DFT results

At the r2SCAN+rVV10 level, a Si atom occupying a Bi lattice site (Si_Bi) in BiSbTe₃ (#10) (alloy with ordered site occupancies) shows a Si–Te nearest-neighbour bond length for charge +1 of 2.56 Å, a Si off-site displacement, q = +1 of 0.70 Å, a Si–Te nearest-neighbour bond length for charge -1 of 2.78 Å and a Si off-site displacement, q = -1 of 0.01 Å.